First-principles data

intermetallic TbAuCu4 (space group F-43m)
functional: r2SCAN
density of states within about 0.2 eV of the Fermi level: 1.373 states/eV per atom
spin polarisation near the Fermi level: -67.68 %